DFT results

At the r2SCAN meta-GGA level, Li2MgBr2Cl2 [Cmmm] shows a density of 2.966 g/cm³, a mean distance to the nearest neighbour of 2.587 Å, a lattice constant a of 7.406 Å, a lattice constant b of 10.86 Å, a lattice constant c of 3.744 Å and a mean distance from Br to its 4 nearest neighbours of 2.680 Å. According to r2SCAN meta-GGA, LaYPd2O5 (lanthanum yttrium palladium oxide) [Pm] has a density of 7.232 g/cm³, a mean distance to the nearest neighbour of 2.106 Å, a lattice constant a of 6.524 Å, a lattice constant b of 5.553 Å, a lattice constant c of 6.600 Å and a β of the conventional cell of 90.81 °. At the r2SCAN meta-GGA level, Hf3C (hafnium carbide) [Immm] shows a density of 12.44 g/cm³, a mean distance to the nearest neighbour of 2.256 Å, a lattice constant a of 3.311 Å, a lattice constant b of 4.502 Å, a lattice constant c of 9.810 Å and a mean distance from the Hf site to its 2 nearest neighbours of 2.258 Å. At the r2SCAN meta-GGA level, Ba2Nb2O7 (barium niobium oxide) [C2/m] shows a density of 4.234 g/cm³, a mean distance to the nearest neighbour of 1.992 Å, a lattice constant a of 8.000 Å, a lattice constant b of 10.50 Å, a lattice constant c of 5.455 Å and a β of the conventional cell of 101.4 °. At the r2SCAN meta-GGA level, Co2GaGe [Fm-3m] (+3% biaxial strain in the (001) plane) shows a density of 8.884 g/cm³, a mean distance to the nearest neighbour of 2.511 Å, a shortest distance from Co to its first shell of neighbours of 2.511 Å, a longest distance from Co to its first shell of neighbours of 2.511 Å and a strain normal to the (001) plane of -2.752 %. According to r2SCAN meta-GGA, Mg2Pt6C (magnesium platinum carbide) [Fm-3m] has a density of 15.60 g/cm³, a mean distance to the nearest neighbour of 2.234 Å, a lattice constant a of 8.063 Å and a mean distance from the Pt site to its first shell of neighbours of 2.058 Å. According to DFT (PBEsol), Ge2BiInSe5 [Cm] has a density of 6.256 g/cm³, a mean distance to the nearest neighbour of 2.635 Å, a lattice constant a of 12.42 Å, a lattice constant b of 5.685 Å, a lattice constant c of 8.856 Å and a β of the conventional cell of 132.8 °. According to DFT (PBEsol), Sr2RuAuSi2 (strontium ruthenium gold silicide) [P-4m2] has a density of 6.329 g/cm³, a mean distance to the nearest neighbour of 2.695 Å, a lattice constant a of 4.055 Å, a lattice constant c of 8.447 Å and a mean distance from the Au site to its 4 nearest neighbours of 2.467 Å. According to r2SCAN meta-GGA, Ca2CuS3 (calcium copper sulfide) [Immm] has a density of 3.173 g/cm³, a mean distance to the nearest neighbour of 2.463 Å, a lattice constant a of 3.816 Å, a lattice constant b of 4.538 Å, a lattice constant c of 14.50 Å and a mean distance from the Ca site to its 7 nearest neighbours of 2.917 Å. According to r2SCAN meta-GGA, Li2CuP (lithium copper phosphide) [F-43m] has a density of 3.831 g/cm³, a mean distance to the nearest neighbour of 2.480 Å, a lattice constant a of 5.728 Å and a mean distance from the P site to its 8 nearest neighbours of 2.480 Å. According to r2SCAN meta-GGA, AuCu4Pd intermetallic [F-43m] has a density of 11.84 g/cm³, a mean distance to the nearest neighbour of 2.536 Å, a lattice constant a of 6.788 Å and a mean distance from the Pd site to its 16 nearest neighbours of 2.845 Å. According to r2SCAN meta-GGA, La2RhCuC [P4/mmm] has a density of 6.963 g/cm³, a mean distance to the nearest neighbour of 2.490 Å, a lattice constant a of 5.314 Å, a lattice constant c of 3.853 Å and a mean distance from the Cu site to its 8 nearest neighbours of 3.282 Å.